Crystal; System; Method; Remark; Core-level Mg 2p3/2 binding-energy shift (relative to the substrate's own line) [eV]
clean (100) surface of MgO; "surface Mg atom (bonded to 5 O, and to B of the adsorbate; level with the adsorbate-free surface's top heavy atom; one of 2 alike) beside reacted B2H6 (rearranged), adsorbate coverage of 0.71 per nm²"; HSE06 ΔSCF on r2SCAN+rVV10 geometries; "its lab check passed, but had no case like this; other products may be lower"; 0.80